Calculated properties

RPBE//r2SCAN+rVV10 gives a neutral Te atom on Si's site in clean Si(001)-2×1, with its top layer of P (2.36 nm² cell) (remark: r2SCAN+rVV10 missed its lab check; includes a rearrangement of the surface) an E(layer 4, between dimer rows) − E(layer 9) of -0.33 eV.